First-principles data

Bi15MoAs8S12 in P3m1 by r2SCAN+rVV10 => density 7.47 g/cm³, energy above competing phases 112 meV/atom, cohesive energy 3.13 eV/atom
Se₆S in C2, monoclinic by r2SCAN => density 4.14 g/cm³, energy above competing phases 8 meV/atom, cohesive energy 2.58 eV/atom